* Y2Pt3PdGe4 in P-4m2, neutral V_Pt center (4-fold site), 30-atom host supercell: OFR2 DOS within ~0.4 eV of EF 0.487 states/eV per atom
* CaNiCN in P4/nmm, B_N center, 1 in every 8 substituted: SCAN DOS within ~0.4 eV of EF 0.321 states/eV per atom
* TiNbSi4 in C2/m, neutral V_Si center (next to 1 Nb, 4 Si and 3 Ti), 36-atom host supercell: BEEF-vdW DOS within ~0.4 eV of EF 0.355 states/eV per atom
* Ba6PtSb2 in P31m, Pb_Sb center, 1 in every 6 substituted: MS-PBEl DOS within ~0.4 eV of EF 0.834 states/eV per atom
* ζ′-Au5Sn, Ca_Sn center, 1 in every 4 substituted: PBEsol DOS within ~0.4 eV of EF 0.289 states/eV per atom
* Hf2Zr2TiN5 in I4mm, neutral V_Hf center (site 1 of 2), 50-atom host supercell: HSE06 DOS within ~0.4 eV of EF 0.273 states/eV per atom
* Nb5Sn in C2/m, Al_Sn center, 1 in every 4 substituted: r2SCAN+SOC DOS within ~0.4 eV of EF 0.823 states/eV per atom
* Ni7Si in Fm-3m, neutral C_i center, 32-atom host supercell: LDA DOS within ~0.4 eV of EF 1.303 states/eV per atom, spin polarization around the Fermi energy -17.81 %, largest single-site spin moment (m_max) 0.374 μB
* Y2CoNi3As4 in C222, Sn_As center (site 3 of 3), 1 in every 12 substituted: HSE06 DOS within ~0.4 eV of EF 0.270 states/eV per atom, spin polarization around the Fermi energy 1.51 %, cell spin magnetic moment 4.201 μB, largest single-site spin moment (m_max) 1.801 μB
* Ag2Zn3Al2 in C2/m, neutral V_Zn center (next to 4 Ag, 3 Al and 5 Zn), 28-atom host supercell: HSE06 DOS within ~0.4 eV of EF 0.274 states/eV per atom
* Ta2Pt9Al in P4/mmm, neutral C_i center, 24-atom host supercell: PBEsol DOS within ~0.4 eV of EF 0.487 states/eV per atom
* SnZnGe2O6 in R3, neutral V_Zn center, 40-atom host supercell: LDA DOS within ~0.4 eV of EF 0.113 states/eV per atom
* Au, In_Au center, 1 in every 27 substituted: r2SCAN (remark: doubtful) DOS within ~0.4 eV of EF 0.320 states/eV per atom
* Zr6CoSn2 in P-62m, Hf substituting for Zr (13-fold site), 1 in 18: WC DOS within ~0.4 eV of EF 1.058 states/eV per atom
* Zr3MoRu2Si3 in Cm, Nb_Zr center (site 1 of 2), 1 in every 9 substituted: PBEsol DOS within ~0.4 eV of EF 0.401 states/eV per atom
* SrPt2GaAl in I-4m2, Au_Pt center, 1 in every 10 substituted: PBEsol DOS within ~0.4 eV of EF 0.465 states/eV per atom
* MnGa in R-3m, Ge_Ga center (site 1 of 3), 1 in every 13 substituted: PBEsol DOS within ~0.4 eV of EF 0.867 states/eV per atom, spin polarization around the Fermi energy 19.47 %, cell spin magnetic moment 23.34 μB, largest single-site spin moment (m_max) 2.143 μB
* Ni4AlGe in Pmc21: PBEsol DOS within ~0.4 eV of EF 0.529 states/eV per atom
* MgRuNiGa in F-43m, neutral Ni_Ga center, 32-atom host supercell: LDA DOS within ~0.4 eV of EF 0.615 states/eV per atom
* Yb3PbO in Pm-3m, Sc_Yb center, doped with 16.7% scandium: PBEsol (remark: doubtful: the average over energy may be far from the value at the Fermi level itself, and can even change the other way) DOS within ~0.4 eV of EF 1.563 states/eV per atom
* LiBa3Ta2O9 in P-3m1, neutral Ba vacancy (site 1 of 2), 30-atom cell: rMS-RPBEl DOS within ~0.4 eV of EF 0.774 states/eV per atom
* MgLaPd2Zn in I-4m2, neutral V_Mg center, 25-atom host supercell: HSE06 DOS within ~0.4 eV of EF 0.417 states/eV per atom
* InGaAs2 in Amm2, Se_As center (next to 1 As and 5 In), 1 in every 24 substituted: HSE06 (remark: doubtful: the cells may differ in a second way, such as a distortion that only some of them made, so their differences needn't come from the stated change) DOS within ~0.4 eV of EF 0.252 states/eV per atom
* Ba3ZrTa2O9 in P4/mmm, neutral O vacancy (site 3 of 4), 30-atom cell: r2SCAN-L DOS within ~0.4 eV of EF 0.298 states/eV per atom
* Ag2InGa2Sn3 in C222: PBEsol DOS within ~0.4 eV of EF 0.390 states/eV per atom
* TaMoS3Se in P1, Cr_Mo center (next to 3 S and 3 Se), 1 in every 4 substituted: r2SCAN+rVV10 DOS within ~0.4 eV of EF 0.380 states/eV per atom, spin polarization around the Fermi energy -12.60 %, cell spin magnetic moment 1.603 μB, largest single-site spin moment (m_max) 2.412 μB
* Sr2ScCuO6 in Fm-3m: LDA+U DOS within ~0.4 eV of EF 0.495 states/eV per atom
* NiB4 in R-3m, P_B center (7-fold site), 1 in every 52 substituted: HISS DOS within ~0.4 eV of EF 0.100 states/eV per atom
* Ca3Pt4Zn7 in P-1, Al substituting for Zn (next to 3 Pt and 5 Zn), 1 in 14: PBEsol DOS within ~0.4 eV of EF 0.391 states/eV per atom
* Ta4RhSn in I422: optPBE-vdW DOS within ~0.4 eV of EF 0.899 states/eV per atom
* Cu4ZnCdAl2Te8 in Amm2: HSE06 DOS within ~0.4 eV of EF 0.338 states/eV per atom
* Pt5Ag3 in Cmmm, neutral V_Ag center (next to 4 Ag and 8 Pt), 32-atom host supercell: BEEF-vdW DOS within ~0.4 eV of EF 0.857 states/eV per atom